According to r²SCAN, Na3PO4·3H2O (R3) has an energy above hull (E_hull) of 0.0 meV per atom, a cohesion energy of 4.06 eV per atom and a crystallographic density Dx of 2.40 g/cm³.